First-principles data

[PBE] MnI2, sheet, +2% uniaxial strain along a shortest lattice vector, other dimensions held: ionization energy = 5.4 eV
[SevenNet-0+D3(BJ) (machine-learned potential)] Lu2AsPO8 (I-4m2), (100) biaxial strain, ε = +1.6%: E(ε) − E(0) = 6.594 meV per atom, ⟨σ_∥⟩ (tension positive) = 5.305 GPa